First-principles data

| Formula | System | Theory | Remark | Co-adsorption energy of both molecules before reaction (negative if bound) [eV] | Reaction energy (from the separated reactants to the separated products) [eV] | Reaction energy (from the separated reactants to the adsorbed products, before desorption) [eV] | Desorption energy of both gaseous products [eV] |
|---|---|---|---|---|---|---|---|
| SiO2(101) surface in the α-cristobalite phase with a silanol number of 4.9 OH/nm² (single silanols) | etch step (*O)3Ge(OH) + HF(g) + H2O(g) → (*O)3GeF + H2O(g) + H2O(g) (HF replacing OH, with H2O as the proton's relay; Ge in place of the reacting Si atom), 1.63 nm² supercell | HSE06-D3(BJ)//r2SCAN+rVV10 | not checked against measurements | -1.27 | -0.09 | -1.13 | 1.04 |